DFT results

Si hopping along O-Si⁴⁺-O at a Si(001)/SiO2 interface, model A (around 29: Si-O-Si 148° and 165°) by PET-MAD (a learned potential) → formation energy with respect to the atom in crystalline silicon 3.55 eV, energy change ΔE of the diffusion jump 1.36 eV